First-principles data

Task: estimate the r2SCAN+rVV10 result for bilayer TaFeTe4.
Answer: out-of-plane interlayer force constant per unit area 53.5 GPa/nm, interlayer sliding stiffness 18.2 GPa/nm and vertical distance between the layers' facing surface atoms 2.82 Å

Task: estimate the r2SCAN+rVV10 result for the CaPS3 bilayer.
Answer: out-of-plane interlayer force constant per unit area 42.0 GPa/nm, interlayer sliding stiffness 9.42 GPa/nm and vertical distance between the layers' facing surface atoms 3.22 Å

Q: What does r2SCAN+rVV10 give for the Pb2Bi2S5 bilayer?
A: The out-of-plane interlayer force constant per unit area is 33.1 GPa/nm, the interlayer sliding stiffness is 16.0 GPa/nm and the vertical distance between the layers' facing surface atoms is 2.74 Å.

Task: estimate the r2SCAN+rVV10 result for the Bi2Se3 bilayer.
Answer: out-of-plane interlayer force constant per unit area 39.1 GPa/nm, interlayer sliding stiffness 17.7 GPa/nm and vertical distance between the layers' facing surface atoms 2.81 Å